{"compound": "unsupported (101) thin film of polar orthorhombic HfO2 (space group Pmn21) with a thickness of 6 metal-atom layers", "system": "indices based on a 3.4 × 5.1 × 3.8 Å cell, 2 H2O uptake on each face per 26 Å² cell, faces named relative to the as-cut polar direction", "method": "r2SCAN+rVV10", "remark": "not checked against measurements", "bulk energy of the parent phase with respect to monoclinic P21/c bulk [meV per cation]": 109.9}
{"compound": "the reaction Rh(EtCp)(CO)2* → Rh(CO)2* + (EtCp)* on Rh(111) precovered with 7.6 CO per nm²", "system": "1.57 nm² cell", "method": "harmonic transition-state theory on optB88-vdW//rev-vdW-DF2", "remark": "the same calculation in rev-vdW-DF2 missed its lab check on clean surfaces' barriers; any barrier to entering the layer is left out; only an estimate, as no saddle converged; may be too fast, as any rise to the separated fragments isn't counted", "log10 γ (reaction probability per gas-phase collision with the surface, no blocking by the layer, 300 °C)": -2.3}
{"compound": "In-Ga-O in the amorphous phase (In:Ga at. ratio 3:1)", "system": "O atom (bonded to 4 In at 2.16 to 2.28 Å), no defects, quench #8", "method": "HSE06 on r2SCAN geometries", "remark": "such values missed their lab check; a learned potential made the glass", "oxygen-17 quadrupolar coupling C_Q [MHz]": 3.69}
{"compound": "rhombohedral barium metatitanate", "system": "Ni_Ba", "method": "HSE06", "remark": "a charge may not be stable; the carriers may be the host's own; this method missed its lab check", "lowest charge state that is stable [e]": -2}
{"compound": "Si-O bond breaking by HF in the water-solvated Si(CH3)(OH)2-OSiH3 cluster model of a low-permittivity organosilicate", "system": "microsolvated by 2 extra waters, 1 mol/L etchant, associative route", "method": "ωB97M-V/C-PCM//B3LYP-D4", "remark": "this method missed its lab check; in ωB97M-V/SMD it lies below a neighboring minimum, so is no barrier from that side", "Gibbs free energy change from the isolated reactants to transition state 3 (silicon–oxygen bond scission) at 25 °C [kJ mol⁻¹]": 45.0}
{"compound": "tetragonal (P4mm) PbTiO3(001) sandwiched between short-circuited Au(001) electrodes", "system": "16 cation planes from TiO2 at the bottom to PbO at the top, Au (fcc) strained to the film's in-plane cell, sharp-interface monodomain model, P directed bottom to top after flipping spontaneously", "method": "PBEsol with a finer k-mesh on r2SCAN+rVV10 geometries", "remark": "the same calculation in HSE06 missed its lab check; the electrode is strained by up to 5.7%", "Schottky barrier for electrons ΦBn (P away from the contact) [eV]": 1.08, "EC − EF at the interface that the polarisation points towards [eV]": 0.33, "p-type SBH (polarization away from the interface) [eV]": 0.56, "hole barrier height for polarization directed toward the interface [eV]": 1.31}
{"compound": "HfZrO4 (hafnium zirconate)", "space_group": "Pc", "system": "Al_Zr–Ti_Hf pair, polar orthorhombic phase, Hf and Zr in alternate (001) planes, charge -2, spin 1/2, about C1 symmetry, nucleus: Ti with 6 O at 2.02 to 2.20 Å, part of the defect and with the most spin", "method": "PBEsol on HSE06 geometries", "remark": "not checked against measurements", "⁴⁷Ti QCC [MHz]": 41.2}
{"compound": "OH/NH-terminated β-Si3N4(0001) with 6.0 OH nm⁻² and 6.0 NH nm⁻²", "system": "N atom (in C11H24N3Zr; bonded to 2 C and Zr; N-C 1.45 Å, N-Zr 2.06 Å) of reacted ZrCp(NMe2)3 (turned into C11H24N3Zr (with H from the slab, on O)), adsorbed at a surface density of 0.67 × 10¹⁴ per cm²", "method": "PBEsol ΔSCF on r2SCAN+rVV10 geometries", "remark": "not checked against measurements; the surface is metastable, as it has a lower form; other products may be lower", "N 1s core-level binding-energy shift relative to N bonded to 2 C and Zr in gaseous ZrCp(NMe2)3, averaged over 3 such atoms [eV]": 0.03}
{"compound": "amorphous Ga2O3", "system": "Ga atom (bonded to 4 O at 1.82 to 1.90 Å) (the lower in coupling of 2 such), defect-free, quenched sample 8", "method": "r²SCAN", "remark": "such values missed their lab check; a learned potential made the glass; the sign means little, as η is near 1", "quadrupole interaction constant C_Q of the ⁷¹Ga nucleus [MHz]": -16.4, "EFG asymmetry parameter η": 0.93}
{"compound": "ZrB2 (zirconium boride)", "space_group": "P6/mmm", "system": "Nb diffusing interstitially", "method": "PBEsol on r2SCAN geometries", "remark": "not checked against measurements", "Em in the (001) plane [eV]": 1.27, "3D migration barrier [eV]": 1.27, "E_int − E_min, with E_int for the true interstitial and E_min for the lowest-energy form, on a host site [eV]": 0.52, "diffusion barrier between interstitial sites, excluding paths that rest on a host atom's site [eV]": 0.75}
{"compound": "SiH2I2* → SiH2I* + I* on Ni/Si-terminated NiSi(111) with 1.9 Me-amd per nm²", "system": "1.54 nm² cell, Me-amd: N,N'-dimethylacetamidinate", "method": "optB88-vdW//rev-vdW-DF2", "remark": "the same calculation in rev-vdW-DF2 missed its lab check on clean surfaces' barriers; the layer rearranges into a higher form than its reference, and a lower one may exist; the saddle has no imaginary mode on a rigid slab; the search may have missed a lower arrangement of the layer; the barrier may be too low, as DFT didn't follow the whole path", "reverse reaction barrier with respect to separately adsorbed products [eV]": 1.29}
{"compound": "w-aluminium nitride", "system": "Pt_Al, charge -1, spin 1, about Cs symmetry, nucleus: N with 3 Al at 1.84 to 1.85 Å and 1 Pt at 2.17 Å, 2.17 Å from the atom with the most spin", "method": "HSE06", "¹⁴N Fermi contact hyperfine constant [MHz]": 11.4, "¹⁴N anisotropic hyperfine constant b (A∥ = a + 2b) [MHz]": 4.12, "¹⁴N quadrupole coupling constant e²qQ/h [MHz]": 2.28, "EFG asymmetry parameter η": 0.06, "Voronoi spin population of the atom [electrons]": 0.178, "s-projected spin magnetization within the atom's PAW sphere [electrons]": 0.010}
{"compound": "outward diffusion of N at the Al/Ru-terminated RuAl(110) surface", "system": "the most weakly bound atom of an adsorbed layer of 5.3 N atoms/nm² (4 per cell), with the others left on the surface, from its most stable site up to 2.15 Å deep to that on the surface", "method": "BEEF-vdW on rescaled rev-vdW-DF2 geometries", "remark": "not checked against measurements", "overall energy barrier without zero-point correction [eV]": 0.37}
{"compound": "SiI3CH3(a) → CH3(a) + SiI3(a), Ti5Si3(0001), Si/Ti termination", "method": "RPBE//rev-vdW-DF2", "remark": "the program warned about an electronic state; it probably has a faster way to split; only an estimate, as no saddle converged; further bonds break past the saddle", "forward activation barrier from the adsorbed reactant [eV]": 0.87, "transition-state energy referenced to the vapour-phase reactant [eV]": 0.51}
{"compound": "clean GaSb(110)", "system": "reaction Si (adatom) + Ga (top layer) → Si (top layer) + Ga (adatom) (incorporation of an adatom), 1.58 nm² cell", "method": "rev-vdW-DF2//r2SCAN+rVV10", "remark": "not checked against measurements", "incorporation energy (negative if favourable) [eV]": -0.77}
{"compound": "gaseous EtSH", "system": "name: ethanethiol", "method": "binary-encounter-Bethe (BEB) theory on G0W0 levels//ωB97X-D3(BJ)", "remark": "not checked against measurements", "total cross section for ionization by electron impact at 70 eV [Å²]": 10.3, "total cross section for ionization by electron impact at 100 eV [Å²]": 9.82, "total cross section for ionization by electron impact at 200 eV [Å²]": 7.54, "total cross section for ionization by electron impact at 500 eV [Å²]": 4.30, "total cross section for ionization by electron impact at 1000 eV [Å²]": 2.58}